Within PBEsol+D3(BJ), Pb₃GeSn₂(0 1 0) [Imm2, No. 44] (d_slab = 20.9 Å) (remark: doubtful: it includes the strain energy of another functional's geometry) is found to have a surface energy of 0.73 J/m2.
The (10-10) surface of Hf2NbN3 [P-3m1] (11.0 Å film) was studied in GGA-PBE, where its surface energy equals 2.35 J/m2.
Within PET-MAD-S 1.6 (machine-learned potential), ordered GaAs₀.₅Sb₀.₅(11-20) [R3m, No. 160] (d_slab = 10.4 Å) is found to have a surface energy of 0.56 J/m2.
The (001) surface of Nb2HfO6 [P42/mnm] (17.9 Å film) was studied in r²SCAN (remark: doubtful: it includes the strain energy of another functional's geometry), where its surface energy equals 1.16 J/m2.
Li₂PtSb(1 1 0) [F-43m, No. 216] (d_slab = 18.0 Å) was studied in r²SCAN, where its surface energy equals 0.70 J/m2.
Within LDA, NiAl(11-20) [R-3m, No. 166] (d_slab = 4.1 Å) is found to have a surface energy of 2.20 J/m2.
Within GGA-PBE, AlB₂P₂Sb(11-20) [P3m1, No. 156] (d_slab = 5.4 Å) is found to have a surface energy of 0.82 J/m2.
B1 PbSe(0 0 1) (d_slab = 12.4 Å) was studied in GGA-PBE, where its surface energy equals 0.15 J/m2.